Simulation summary

When monoclinic HfMoRh2Ge2 (P2_1/m, no. 11) is calculated with r2SCAN, the rms Fermi velocity is 2.45 10⁵ m/s. We ran r2SCAN on cubic Mo3Zn2C (P4_132, no. 213) and found that its rms Fermi velocity is 1.96 10⁵ m/s. When tetragonal KMnSe2 (I-4m2, no. 119) is calculated with r2SCAN, the rms Fermi velocity is 3.83 10⁵ m/s and the difference in squared plasma frequency (majority spin minus minority spin) is 5.8 eV². When cubic ZrMnAs (F-43m, no. 216) is calculated with r2SCAN, the rms Fermi velocity is 1.54 10⁵ m/s and the difference in squared plasma frequency (majority spin minus minority spin) is -3.3 eV². We ran r2SCAN on hexagonal Ti3Se3S (P6_3/m, no. 176) and found that its rms Fermi velocity is 2.90 10⁵ m/s and its anisotropy ratio of the plasma frequency (max/min) is 1.20. We ran r2SCAN on hexagonal Lu2Y3Si3 (P6_3/mcm, no. 193) and found that its rms Fermi velocity is 2.66 10⁵ m/s. When ScFeGe (P-62m) is calculated with r2SCAN, the rms Fermi velocity is 1.06 10⁵ m/s. We ran r2SCAN on tetragonal CsMnTe2 (I-4m2, no. 119) and found that its rms Fermi velocity is 3.79 10⁵ m/s and its difference in squared plasma frequency (majority spin minus minority spin) is 3.8 eV².